Simulation summary

Compound	System	Theory	Remark	E$_{act}$ vs. separately adsorbed reactants [eV]
surface reaction CH$_3$C(C)C(CH$_2$)(CH$_3$)O(ads) + O(ads) → CH$_3$C(C)C(CH)(CH$_3$)O(ads) + OH(ads) on Ru(0001)	-	optB88-vdW//rev-vdW-DF2	the same calculation in rev-vdW-DF2 missed its lab check	1.67
surface reaction MoO$_2$Br$_2$(ads) + Si(ads) → MoO$_2$Br(ads) + SiBr(ads) on Mo(111)	-	r2SCAN+rVV10//rev-vdW-DF2	the same calculation in rev-vdW-DF2 missed its lab check; a reactant or product has no intact minimum	1.07
the reaction Rh(CH2CHCH2)* + O* → Rh(CH2CHCH)* + OH* on Rh(211)	-	r2SCAN+rVV10//rev-vdW-DF2	the same calculation in rev-vdW-DF2 missed its lab check; the slab's lower magnetic state isn't used	1.33
Langmuir–Hinshelwood step H$_2$O* + F* → HF* + OH* on the (111) surface of Ir precovered with 13.6 F per nm²	simulation cell of 1.03 nm² in the surface plane	RPBE//rev-vdW-DF2	the barrier may be too low, as DFT didn't follow the whole path	0.64
reaction Si2H6* + I* → SiH3SiH2* + HI* on Si-terminated ZrSi2(021) (axes c < a < b)	-	r2SCAN+rVV10//rev-vdW-DF2	the same calculation in rev-vdW-DF2 missed its lab check; a pose with a barely broken bond is lower; the path may rise further; only an estimate, as no saddle converged	1.16
elementary step TiBr$_4$* + H* → TiBr$_3$* + HBr* on C49-phase TiSi$_2$(021) with Si termination (axis order a < c < b)	-	RPBE//rev-vdW-DF2	probably too high; only an estimate, as no saddle converged	0.93